compound	case	functional	remark	N-C distance in the transition state (breaking bond) [Å]	magnitude of the transition state's imaginary frequency (rigid slab) [cm-1]	net Bader charge on the adsorbate in the transition state [e]	zero-point correction to the forward barrier [eV]
CNC(CH₂)NC(ads) → CH₂CNC(ads) + CN(ads) on N-covered Ru(0001), initial N coverage 3.9 atoms nm⁻²	surface cell area 1.02 nm²	rev-vdW-DF2	the layer rearranges into a higher form than its reference, and a lower one may exist; the search may have missed a lower arrangement of the layer	2.02	364	-1.32	-0.09